Computed values

We ran r2SCAN shifted to the HSE06 gap on K4Y3ScO8 (space group R-3m) and found that its long-wavelength refractive index is 1.81, its high-frequency relative permittivity is 3.28, its refractive index n (λ = 589 nm) is 1.84, its double refraction at long wavelengths is 0.070, its Δn at 589 nm is 0.076 and its ν_d is 42.